Computed values

- (01-12) InF₃, top In atom (originally bonded to 6 F) carrying 1 dmae (the surface has 1 F fewer; dmae = 2-dimethylaminoethoxide), 1.17 nm² cell: r2SCAN+rVV10 Bader charge of the In atom 2.12 e, total Bader charge of the ligands -0.44 e, outward displacement of the In atom 0.18 Å, length of the In atom's shortest bond to the surface 2.05 Å, number of the In atom's remaining bonds to the surface 4
- In₂O₃(111) (bixbyite, Ia-3, fluorinated surface, 3.4 F/nm²), top In atom (originally bonded to 3 O and 3 F) carrying 1 PEt3, 1.78 nm² cell: r2SCAN+rVV10 (remark: a state may be metastable) Bader charge of the In atom 1.81 e, total Bader charge of the ligands 0.39 e, outward displacement of the In atom 0.29 Å, length of the In atom's shortest bond to the surface 2.14 Å, number of the In atom's remaining bonds to the surface 6